DFT results

crystal  space group  case  theory  remark  result
ZnO  -  Ru-for-Zn substitution, charge 0, spin 2, about Cs symmetry, nucleus: O with 4 Zn at 1.98 to 1.99 Å, 3.11 Å from the atom with the most spin  r2SCAN on HSE06 geometries  in a test radical the isotropic part was over 25% off the all-electron value  ¹⁷O isotropic hyperfine coupling constant -5.38 MHz; electron–nuclear dipolar coupling constant T for ¹⁷O (A∥ = A_iso + 2T) -0.87 MHz
monoclinic ZrO2  P21/c, #14  Al-for-Zr substitution complexed with an Al-for-Zr substitution, charge -1, spin 1/2, about C1 symmetry, nucleus: O with 1 Al at 1.84 Å and 2 Zr at 2.19 to 2.23 Å, 2.4 Å from the atom with the most spin  PBEsol on HSE06 geometries  this charge is never the stable one  ¹⁷O isotropic hyperfine coupling constant -30.7 MHz; electron–nuclear dipolar coupling constant T for ¹⁷O (A∥ = A_iso + 2T) -37.9 MHz; oxygen-17 quadrupole coupling constant (QCC) -2.76 MHz; net spin within the atom's Voronoi cell 0.243 electrons